First-principles data

| compound | space group | system | theory | result |
|---|---|---|---|---|
| InGaSe2 | P4/mmm | - | HSE06 | calculated VBM–CBM gap 0.00 eV |
| Hf3B2 | P4/mbm | on the lattice of Ta3B2 | r2SCAN | elastic stiffness coefficient c33 397.0 GPa; elastic stiffness coefficient c44 180.2 GPa; Poisson's ratio (Voigt–Reuss–Hill average) 0.280; v_L (polycrystal) 5.609 km/s; speed of sound (shear waves, polycrystal) 3.099 km/s; elastic Debye temperature θ_D 442.2 K |